Crystal & System & Method & Remark & Result \\
\hline
N$_{2}$O on non-crystalline Al$_{2}$O$_{3}$ with 7.2 F per nm² & molecular adsorbate, areal density 0.90 nm⁻² & ωB97M-V//r²SCAN+rVV10 & not checked against measurements; one small patch, and a learned potential made the glass; the surface is metastable, as it has a lower form & adsorption energy (negative if bound) -0.68 eV \\
polar orthorhombic (Pca21) Hf$_{0.5}$Zr$_{0.5}$O$_{2}$ with Y on 6.25% of the cation sites and compensating vacancies on 1.56% of the O sites & (001) film, -3% biaxial strain, Hf$_{15}$Zr$_{15}$Y$_{2}$O$_{63}$ SQS cell, single domain, axis 1 = long axis, axis 3 ∥ P (fluorite reference) & DFT-PBEsol & not checked against measurements & elastic constant C44 84 GPa; elastic constant C55 89 GPa; elastic constant C66 134 GPa \\